When the SnSe2/Al2Se3 heterobilayer with polar α-In2Se3-type Al2Se3 (1×1 on 1×1 cells, the polar layer strained to fit, as the polar layer's dipole switches from away from SnSe2 to toward it) is calculated with r2SCAN+rVV10 (remark: not checked against measurements; rough, as the gap is nearly or fully closed), the (E_final − E_initial)/A is 0.42 meV/Å², the change in the electrostatic potential step ΔV (vacuum above minus vacuum below) is 3.685 V, the variation of the valence band offset (VBO), taken as the edge of SnSe2 minus that of the polar layer is -1.811 eV, the change in conduction band alignment (CBM of SnSe2 referenced to the polar layer's CBM) is -1.747 eV and the shift in mean atomic-site electrostatic potential of SnSe2 with respect to that of the polar layer is 1.798 V. We ran rev-vdW-DF2 on monolayer BN on a polar monolayer of α-In2Se3-type Ga2Se3 (√7×√7 on √3×√3 cells, rotated by 11°, the polar layer strained to fit, as the polar layer's dipole switches from away from BN to toward it) (remark: not checked against measurements; sensitive to the choice of valence shells) and found that its (E_final − E_initial)/A is 0.49 meV/Å².